Computed values

[r2SCAN] FePuSi2 (space group Cmcm, No. 63): heat of formation = -0.52 eV/atom
[r2SCAN] Cu2SiTe2S (space group Cmc21): mass per unit volume = 5.37 g/cc, decomposition energy (negative if stable) = 91 meV/atom, cohesive energy (E_coh) = 3.51 eV/atom
[r2SCAN] AlAuLa (space group Pnma, No. 62): mass per unit volume = 8.67 g/cc, decomposition energy (negative if stable) = 23 meV/atom, cohesive energy (E_coh) = 4.44 eV/atom, density of states at the Fermi level = 0.81 per eV per atom
[r²SCAN+rVV10] IrNiCl6 (space group C2, No. 5), (001) slab: electron work function = 6.93 eV